Calculated properties

| formula | system | functional | spin population (Hirshfeld) of coordinated CO | Hirshfeld spin population on the methyl isocyanide ligand |
|---|---|---|---|---|
| gaseous MnCp(CO)(CNMe)⁻ | doublet, anion of: carbonyl(cyclopentadienyl)(methyl isocyanide)manganese | ωB97X-D3(BJ) | -0.17 | -0.36 |